Calculated properties

* Y2CrMnO6 [P21/c], neutral Mn-on-Y antisite, 40-atom cell: DFT-r2SCAN (remark: not the ground state) mean outward shift of the defect site's first shell of neighbours 0.020 Å, largest shift of a host atom 0.190 Å
* TaAsTe (100) [Immm], 5.4 Å thick film: DFT-PBEsol density of states within about 0.2 eV of the Fermi level 0.572 states/eV per atom
* Ti₂RuRhCo₂Al₂ [P4̄m2]: DFT-PBEsol lattice constant a 4.166 Å, lattice constant c 5.921 Å, density 7.619 g/cm³, mean distance to the nearest neighbour 2.551 Å, mean distance from Ti to its 8 nearest neighbours 2.555 Å
* ScAgGa [P31m]: DFT-r2SCAN density of states within about 0.4 eV of the Fermi level 0.439 states/eV per atom
* Ga₄TeSeS₂ [Cm]: r²SCAN+rVV10 median energy of the optical transitions 5.126 eV
* Pt2AgS4 [I41/amd], Br substituting for S, 1 in 16: DFT-r2SCAN substitution energy 0.36 eV
* β-SrCN2 [R-3m], (11-20) surface, 3.9 Å film: N12-SX theoretical smallest direct gap 4.068 eV
* Sr₂MgRh₄Ge₃ [C222]: DFT-PBEsol density of states within about 0.4 eV of the Fermi level 0.428 states/eV per atom